{"compound": "hydroxylated α-cristobalite SiO2(101) (single silanols, 4.9 OH/nm²)", "system": "reaction O-SiCl3* + H2 → O-SiHCl2* + HCl (co-reactant's ligand exchange; following O-H* + SiCl4 → O-SiCl3* + HCl; the grafted Si is bonded to one O of the surface), 1.63 nm² cell", "method": "transition-state theory on HSE06-D3(BJ)//r²SCAN+rVV10", "remark": "r2SCAN+rVV10 missed its lab check on barriers", "log10 of the rate of crossing the barrier in s⁻¹ (from the gas at 1 Torr, per free site, 100 °C)": -25.4, "log10 of the rate of crossing the barrier in s⁻¹ (from the gas at 1 Torr, per free site, 200 °C)": -19.2, "log10 of the rate of crossing the barrier in s⁻¹ (from the gas at 1 Torr, per free site, 300 °C)": -15.1, "log10 of the rate of crossing the barrier in s⁻¹ (from the gas at 1 Torr, per free site, 400 °C)": -12.2}
{"compound": "clean Ge(111)-(2×2) with adatoms", "system": "reaction Si3H8(g) → Si2H5* + SiH3* (dissociative adsorption; Si2H5 goes to the Ge rest atom and SiH3 to the Ge adatom) at an adatom and the nearest rest atom (bare Ge and bare Ge), 1.66 nm² cell", "method": "transition-state theory on HSE06-D3(BJ)//r²SCAN+rVV10", "remark": "r2SCAN+rVV10 missed its lab check on barriers", "log10 of the rate of crossing the barrier in s⁻¹ (from the gas at 1 Torr, per free site, 300 °C)": 0.0, "log10 of the rate of crossing the barrier in s⁻¹ (from the gas at 1 Torr, per free site, 400 °C)": 0.1, "log10 of the rate of crossing the barrier in s⁻¹ (from the gas at 1 Torr, per free site, 500 °C)": 0.2, "log10 of the rate constant of crossing the barrier in s⁻¹ (from the adsorbed state, 300 °C)": 5.3, "log10 of the rate constant of crossing the barrier in s⁻¹ (from the adsorbed state, 400 °C)": 6.3, "log10 of the rate constant of crossing the barrier in s⁻¹ (from the adsorbed state, 500 °C)": 7.0}
{"compound": "Si(110) with H termination away from the reaction site", "system": "reaction Ge2H6(g) → Ge2H5* + H* (dissociative adsorption) at two top atoms that face each other across a trough (bare Si and bare Si), 1.25 nm² cell", "method": "transition-state theory on RPBE//r²SCAN+rVV10", "remark": "r2SCAN+rVV10 missed its lab check on barriers; a barrierless path may exist", "log10 of the rate of crossing the barrier in s⁻¹ (from the gas at 1 Torr, per free site, 400 °C)": -1.1, "log10 of the rate of crossing the barrier in s⁻¹ (from the gas at 1 Torr, per free site, 600 °C)": -0.5, "log10 of the rate of crossing the barrier in s⁻¹ (from the gas at 1 Torr, per free site, 800 °C)": -0.1, "log10 of the rate of crossing the barrier in s⁻¹ (from the gas at 1 Torr, per free site, 1000 °C)": 0.3}